Computed values

low-k organosilicate glass (SiCOH) with a 2:3 CH3:Si ratio (Si27C18O45H54 supercell), reaction Si-O + NH3 → Si-NH2 + H-O of one molecule with one Si-O bond, at one 1.61 Å bond picked as typical, with the attacked Si bonded to 4 O, and the leaving O to 2 Si at an angle of 139° to the bond by r2SCAN+rVV10 (remark: the glass is a bond-switching model) -> ΔZPE of the pre-reaction complex (vs. free molecule + bare glass) 0.07 eV, change in zero-point energy from the isolated gas molecule and empty glass to the transition state 0.01 eV, ΔZPE of reaction (vs. free molecule + bare glass) 0.08 eV